Computed values

We ran LDA on MnTe (P6₃/mmc) (P = 1 GPa) and found that its ⟨vF⟩ is 3.432 10⁵ m/s and its highest spin magnetic moment among all atomic sites is 4.096 μB. In experiments on MnTe (NiAs type, P63/mmc) at ambient pressure, the ordered moment is 5 μB (for Mn).